DFT results

* Pd₆GaSe₂ (I4mm, #107): r²SCAN net moment 0.00 μB per atom
* Bi₃SbSe₆ (Cm, #8): r²SCAN+rVV10 net moment 0.00 μB per atom
* delafossite silver ferrite (R3̄m, #166): r²SCAN+U net moment 0.00 μB per atom
* 12R-lead iodide: r²SCAN+rVV10 net moment 0.00 μB per atom
* ReSb₇Te₁₆F₄₈ (P1, #1): r²SCAN+rVV10 (remark: the magnetic order is undecided) net moment 0.03 μB per atom
* KDyTe₂ (R3̄m, #166): optB86b-vdW (remark: 4f moments left out) net moment 0.00 μB per atom
* LaMgPdSi₂ (P4/nmm, #129): r²SCAN net moment 0.00 μB per atom
* GdNiGa₅ (P4/mmm, #123): r²SCAN net moment 0.00 μB per atom
* FeNi₅ (C2/m, #12): r²SCAN net moment 1.08 μB per atom
* BaIrAgH₆ (F4̄3m, #216): r²SCAN net moment 0.00 μB per atom
* LaRhIn (P6̄2m, #189): r²SCANh net moment 0.00 μB per atom
* ZrCd₈Sn₃Ge₄P₁₆ (I4̄, #82): r²SCANh net moment 0.00 μB per atom
* SrHfO3 (Cmcm): r²SCAN+rVV10 net moment 0.00 μB per atom
* GdAuIn (P6̄2m, #189): r²SCAN net moment 0.00 μB per atom
* In₁₂Sb₃PO₂₈ (C2/m, #12): HSE06 net moment 0.00 μB per atom
* Sr3LaAl3TaO12 (Amm2): r²SCAN (remark: the magnetic order is undecided) net moment 0.05 μB per atom
* Bi₃AsTe₃ (R3m, #160): HSE06+D3 net moment 0.00 μB per atom
* Sc₃Ni₆Zn₂ (Im3̄m, #229): r²SCAN+rVV10 net moment 0.00 μB per atom
* Cd₂SnAs₄ (Pnma, #62): r²SCAN net moment 0.00 μB per atom
* Rh₂MnAl (Fm3̄m, #225): r²SCAN net moment 0.00 μB per atom
* LiAgZn₆ (Pmm2, #25): r²SCAN net moment 0.00 μB per atom
* Sc₃Ir₂In₃ (P6̄2m, #189): r²SCAN+rVV10 net moment 0.00 μB per atom
* C15b YMgNi₄: r²SCAN (remark: the magnetic order is undecided) net moment 0.08 μB per atom
* ThTaC₂ (Pnma, #62): r²SCAN net moment 0.00 μB per atom